Calculated properties

DFT (PBEsol) run on Ti3MoIr2 (P-3m1) finished: E_f = -0.76 eV atom⁻¹